According to LDA (VWN), NiFe₃ [P2/m, monoclinic] (under uniaxial strain of +1% in the [100] direction) has a density of states N(E) averaged over approximately EF ± 0.2 eV of 1.177 states/eV per atom, a mean Fermi speed of 2.504 10⁵ m/s, a spin polarization near the Fermi level of -27.11 % and a max. atomic spin moment ms of 2.395 μB.

According to GGA-PBEsol, MnCo2Al [Fm-3m] (+0.75% biaxial strain in the (001) plane) has a total magnetic moment per atom of 1.0 μB per atom. Measurements on unstrained MnCo2Al (Fm-3m) find a saturation moment per atom of 1.01 μB (bulk).

At the PET-OMat-S (machine-learned potential) level, Pb₂CaSrTe₄ [Imma, orthorhombic] (Imma ordering, 62% unlike pairs) shows a vt (polycrystal) of 1.821 km/s and a Debye temperature from elastic constants of 183.3 K.

According to GGA-PBEsol, AcLi₂NaP₂ [P3̄m1, trigonal] has an incompressibility of 53 GPa.